Calculated properties

hybrid DFT (HSE06) run on Mn2AuC (R-3m), (11-20) surface, 5.8 Å film (remark: doubtful: it includes the strain energy of another functional's geometry) finished: surface energy γ = 1.64 J m-2